DFT results

We ran r2SCAN+rVV10 shifted to the HSE06 gap on silver tetrachlorogallate [#82] and found that its direct optical absorption onset E_onset at 1 μm⁻¹ is 4.85 eV, its calculated absorption edge offset above E_g is 0.07 eV, its direct optical absorption onset E_onset at 10 μm⁻¹ is 5.91 eV, its direct optical absorption coefficient α at λ = 589 nm is 0.00 per μm and its η_max of an ideal 0.5 μm thick solar cell (direct transitions only) is 0.0 %.
We ran r²SCAN on NaCaB5O9 [#14] and found that its avg. Bader charge (Na) is 0.90 e, its avg. Bader charge (Ca) is 1.68 e, its avg. Bader charge (B) is 2.43 e and its avg. Bader charge (O) is -1.63 e.
We ran r²SCAN on La3Cu2In [P4/mmm] and found that its interband ε_2 averaged over 800–2500 nm is 32.
When Sc(SeO3)(OH) [#2] is calculated with r2SCAN shifted to the HSE06 gap, the refractive index at 589 nm for light polarized at 23° to b is 1.82, the refractive index (589 nm, 22° from c) is 1.82 and the n(589 nm) at 3° from the a axis is 1.90.
We ran r²SCAN on CsRbPdF6 [#156] and found that its distance to the convex hull is 8 meV atom⁻¹, its cohesive energy (E_coh) is 3.54 eV atom⁻¹ and its calculated density is 4.63 g/cm³.
When Sr2Pd3AuAs4 [#115] is calculated with r²SCAN, the 4d orbital population per Pd atom (occupied states) is 9.3, the occupied Pd 4d band centre relative to E_F is -3.36 eV, the 5d orbital population per Au atom (occupied states) is 9.7, the occupied Au 5d band centre relative to E_F is -4.85 eV, the 4s orbital population per As atom (occupied states) is 1.7 and the occupied As 4s band centre relative to E_F is -11.20 eV.
When rock-salt cesium chloride [#225] is calculated with r2SCAN+rVV10, the avg. Bader charge (Cs) is 0.85 e and the avg. Bader charge (Cl) is -0.85 e.
We ran r²SCAN on CoNiGe4 [#166] and found that its E_form is -0.08 eV atom⁻¹.
We ran r²SCAN on YSc3Zn2 [#26] and found that its EFG V_zz (Y) is -2.21 ×10²¹ V/m² and its asymmetry parameter of the electric field gradient at Y is 0.24.
When Ta5VMo6 [Immm] is calculated with r²SCAN, the D(E_F) is 0.61 per eV per atom.
When SrPd2Al8 [#12] is calculated with r²SCAN, the EFG V_zz (Sr) is 2.56 ×10²¹ V/m², the asymmetry parameter of the electric field gradient at Sr is 0.09, the Sr NQCC (absolute value) is 18.9 MHz, the highest nuclear quadrupole resonance frequency of strontium is 3.14 MHz, the EFG V_zz (Pd) is 3.09 ×10²¹ V/m² and the asymmetry parameter of the electric field gradient at Pd is 0.74.
When Rb3Ac3NpSe8 [#166] is calculated with r2SCAN+rVV10, the absolute value of the spin moment μ_S at the Np site (SOC included) is 2.91 μB.
We ran r2SCAN+rVV10 on B8P4Br6 [#2] and found that its distance to the convex hull is 294 meV atom⁻¹, its cohesive energy (E_coh) is 4.28 eV atom⁻¹ and its calculated density is 2.70 g/cm³.
When AcCrPoO6 [#163] is calculated with r²SCAN, the 3d orbital population per Cr atom (occupied states) is 4.0, the occupied Cr 3d band center relative to the valence band maximum is -2.20 eV, the 6d orbital population per Ac atom (occupied states) is 0.9, the occupied Ac 6d band center relative to the valence band maximum is -3.77 eV, the 5f orbital population per Ac atom (occupied states) is 0.4 and the occupied Ac 5f band center relative to the valence band maximum is -3.15 eV.
When Fe(NH3)2PO4 [#62] is calculated with r2SCAN+U, the electron DOS mass m_de is 26 m₀, the electron effective density of states (Nc) at room temperature is 3.3e+21 per cm³, the separation between the lowest conduction band and the next one of the same spin is 0.00 eV, the effective mass of a hole (m*_h) is 23 m₀, the m_dh* is 16 m₀ and the hole effective density of states (Nv) at room temperature is 1.5e+21 per cm³.
When AgGa5Se4S4 [P-42m] is calculated with r²SCAN, the occupied Se 4p band center relative to the valence band maximum is -2.93 eV, the 3p orbital population per S atom (occupied states) is 4.5 and the occupied S 3p band center relative to the valence band maximum is -4.06 eV.
When SmTl [#123] is calculated with r²SCAN, the shortest Sm–Tl distance is 3.35 Å.
We ran r²SCAN on BaCu2Al [#194] and found that its D(E_F) is 0.49 per eV per atom.
We ran r²SCAN on CeCrB4 [Pbam] and found that its NN B–B separation is 1.71 Å, its shortest Cr–B distance is 2.31 Å and its shortest Ce–B distance is 2.68 Å.
When Mg16Al13 [I-43m] is calculated with r²SCAN, the E_form is 0.00 eV atom⁻¹.
When CaLaPuO6 [#163] is calculated with r2SCAN+U, the net spin moment is 0.00 μ_B/atom.
We ran HSE06 on Bi6GaO12 [#148] and found that its calculated band-gap energy is 0.00 eV.
We ran r²SCAN on CrFeNi6 [#123] and found that its E_form is -0.05 eV atom⁻¹.
We ran r2SCAN+rVV10 on Sr5Ge2Te2 [Cmce] and found that its 5p orbital population per Te atom (occupied states) is 5.4 and its occupied Te 5p band center relative to the valence band maximum is -2.99 eV.
When Cs2PbV3F12 [C2/m] is calculated with r2SCAN+U, the distance to the convex hull is 5 meV atom⁻¹, the calculated density is 4.68 g/cm³ and the E_form (SOC) is -3.071 eV atom⁻¹.
When GaSe2 [#6] is calculated with r2SCAN+rVV10, the single-crystal elastic constant C44 is 1.8 GPa, the single-crystal elastic constant C55 is 16.2 GPa, the single-crystal elastic constant C66 is 5.4 GPa, the single-crystal elastic constant C15 is 1.3 GPa, the single-crystal elastic constant C25 is -2.0 GPa and the single-crystal elastic constant C35 is -3.4 GPa.
We ran r2SCAN+rVV10 on La2In3Bi3 [#47] and found that its bare conduction-electron plasma energy E_p is 5.31 eV, its lowest of the three principal unscreened plasma energies is 3.74 eV, its first (lowest) plasmon energy is 11.32 eV, its plasmonic figure of merit −ε′/ε″ at 633 nm is 0.72, its solar absorptance of an opaque sample is 28 % and its visible light transmittance of a 10 nm film is 25 %.
When CrVO3 [P-1] is calculated with r2SCAN+U, the E_form is -2.44 eV atom⁻¹.
When WMo3S8 [#187] is calculated with r2SCAN+rVV10, the single-crystal elastic constant C11 is 238 GPa, the single-crystal elastic constant C12 is 60.7 GPa, the single-crystal elastic constant C13 is 10.3 GPa, the single-crystal elastic constant C33 is 48.9 GPa and the single-crystal elastic constant C44 is 15.5 GPa.
We ran r²SCAN on Y2GeNbN5 [#36] and found that its 4d orbital population per Y atom (occupied states) is 1.4, its occupied Y 4d band center relative to the valence band maximum is -2.75 eV, its 4s orbital population per Ge atom (occupied states) is 0.9, its occupied Ge 4s band center relative to the valence band maximum is -10.77 eV, its 4p orbital population per Ge atom (occupied states) is 1.2 and its occupied Ge 4p band center relative to the valence band maximum is -4.46 eV.
We ran HSE06 on C16H38Cl2CuN6O8 [P-1] and found that its calculated minimum direct band gap is 4.16 eV.
When CsTbSiS4 [#19] is calculated with r2SCAN+rVV10, the Pugh ratio (K/G) is 1.88, the longitudinal sound velocity is 3.47 km s⁻¹, the shear-wave speed c_s is 1.94 km s⁻¹, the Debye-averaged speed of sound is 2.16 km s⁻¹, the Debye temperature θ_D is 216 K and the minimum lattice thermal conductivity κ_min is 0.46 W/m·K.